First-principles data

HSE06 hybrid DFT predicts that an In atom (bonded to 5 O at 2.05 to 2.18 Å; 2.5 Å from the defect's centre; 5.0 Å into the amorphous In3GaZn2O8 from the interface) at an O vacancy with added F (charge +1; 2.6 Å into the amorphous In3GaZn2O8 from the interface) in a stack of amorphous Al2O3 on amorphous In3GaZn2O8 (remark: one small model of the interface) has an intrinsic-atomic-orbital (IAO) charge of In (ground state) of 1.12 e.